According to DFT-r2SCAN, In_{Pd} in cubic TiPdNi4 intermetallic [F-43m, no. 216] (1 out of 4) has a ΔE_sub of -0.45 eV. According to HSEsol, tetragonal Zr2Ni2Sn intermetallic [P42/mnm, no. 136] has a density of states within about 0.4 eV of the Fermi energy of 0.385 states/eV per atom. At the DFT-r2SCAN level, rhombohedral Al2NP(11-20) surface [R3m, no. 160] (3.5 Å thin film) shows an average nearest-neighbor distance of 1.918 angstrom, a film thickness t from the outermost nuclear positions of 2.615 angstrom and a minimum atomic pair distance r_min of 1.795 angstrom. At the DFT-PBEsol level, the (100) surface of FeCoPt4Ni2 [I4/mmm] (5.7 Å film) shows a surface formation energy of 2.56 J m⁻². At the HSE12s level, orthorhombic GaAl3BAs5(100) surface [Imm2, no. 44] (3.9 Å thin film) shows a computed bandgap energy of 2.05 eV. According to PET-MAD-S 1.6 (machine-learned potential), GeC2Sn3Si2 [P1] has an energy of mixing ΔE_mix (reference states: Ge3Sn3Si2 and C3Sn3Si2, both in space group Cm) of 30.22 meV atom⁻¹. At the DFT-r2SCAN level, Na_{Ba} (site 2 of 4) in monoclinic barium chromium nitride (Ba5CrN5) [C2/m, no. 12] (1 out of 20) shows a computed E_LUMO − E_HOMO of 0.000 eV. At the DFT (LDA) level, rhombohedral CdInSbS(11-20) surface [R3m, no. 160] (8.8 Å thin film) shows an ionization potential (IP) of 5.33 eV. At the DFT-HSE06 level, V_{N}^{×} (site 3 of 4) in monoclinic hafnium zirconium niobium nitride (Hf3Zr3Nb2N8) [C2/m, no. 12] (48-atom supercell, elemental reference states) (remark: doubtful: it includes the strain energy of another functional's geometry) shows a defect formation enthalpy ΔH_f of 3.43 eV. According to PET-OMAD-S (machine-learned potential), the (11-20) face of rhombohedral gallium aluminum phosphide (GaAlP2) [R-3m, no. 166] (9.6 Å thin film) has a surface formation energy of 0.99 J m⁻². According to DFT-r2SCAN, the (10-11) face of rhombohedral W4Ni9 intermetallic [R-3m, no. 166] (7.9 Å thin film) has a surface formation energy of 2.81 J m⁻². At the DFT (LDA) level, rhombohedral Ga2AlBAs4 [R3m, no. 160] (remark: doubtful: it includes the strain energy of another functional's geometry) shows a formation energy per atom of -0.14 eV per atom.